DFT results

| formula | symmetry | case | theory | remark | result |
|---|---|---|---|---|---|
| θ-alumina | C2/m | N_O–Si_Al complex | DFT-r2SCAN | - | charge-state transition level (2+/1+) referenced to the VBM -0.58 eV; charge-state transition level (1+/0) referenced to the VBM 0.91 eV |
| cotunnite-type calcium hydride | Pnma | Na_Ca defect | DFT-HSE06 | - | charge-state transition level (1+/1-) referenced to the VBM 1.46 eV; charge-state transition level (1+/1-) under the CBM 2.60 eV |
| monoclinic hafnium oxide | - | Ba_Hf–N_O complex | DFT-r2SCAN | - | charge-state transition level (2+/1-) referenced to the VBM 1.19 eV; charge-state transition level (1-/3-) referenced to the VBM 2.35 eV |
| Rb1 S2 Sb1 | P-1 | Cr_Sb defect, on the 2i (0.28, 0.99, 0.59) site | r2SCAN+rVV10 with HSE06 band edges | further charges may be stable | charge-state transition level (1+/0) referenced to the VBM 0.57 eV; charge-state transition level (1+/0) under the CBM 2.12 eV; charge-state transition level (0/1-) referenced to the VBM 1.61 eV; charge-state transition level (0/1-) under the CBM 1.08 eV |
| HZO | Pc | H_i–O_i complex, alloy in an ordered configuration | DFT-HSE06 | - | charge-state transition level (1+/1-) referenced to the VBM 1.97 eV; charge-state transition level (1+/1-) under the CBM 3.61 eV; charge-state transition level (1-/3-) referenced to the VBM 4.20 eV; charge-state transition level (1-/3-) under the CBM 1.38 eV |
| aluminum nitride | - | Zn_Al–V_Al complex | DFT-HSE06 | Zn_Al–v_Al(-4) may not be converged; Zn_Al–v_Al can rearrange into a lower defect | charge-state transition level (3-/4-) referenced to the VBM 3.51 eV; charge-state transition level (3-/4-) under the CBM 2.09 eV |
| Ag1 Ir1 O8 S2 | C2/m | V_Ir defect | DFT-HSE06 | - | charge-state transition level (2-/3-) referenced to the VBM 1.31 eV; charge-state transition level (2-/3-) under the CBM 2.31 eV |
| Rb2Pt(CN)4 | Imma | O on N's site, site 8i at 0.22 0.25 0.97 | r2SCAN with HSE06 band edges | - | charge-state transition level (1+/0) referenced to the VBM 2.46 eV; charge-state transition level (1+/0) under the CBM 1.02 eV |
| anatase titanium dioxide | - | Mg_Ti defect | DFT-HSE06 | the host may rearrange around Mg_Ti(+2); the host may rearrange around Mg_Ti(+1) | charge-state transition level (2+/1+) referenced to the VBM 0.56 eV; charge-state transition level (2+/1+) under the CBM 3.09 eV |
| silicon | - | Sn_Si–Co_i complex | DFT-HSE06 | at or just beyond a band edge in HSE06 | charge-state transition level (1+/0) referenced to the VBM 1.14 eV; charge-state transition level (1+/0) under the CBM 0.00 eV |
| perovskite CaZrS3 | Pnma | Li on Ca's site | r2SCAN with HSE06 band edges | - | charge-state transition level (1+/1-) referenced to the VBM 0.52 eV; charge-state transition level (1+/1-) under the CBM 1.51 eV |
| InAl2Sb3 | Cc | interstitial H | r2SCAN+rVV10 with HSE06 band edges | - | charge-state transition level (1+/1-) referenced to the VBM 0.54 eV; charge-state transition level (1+/1-) under the CBM 1.08 eV |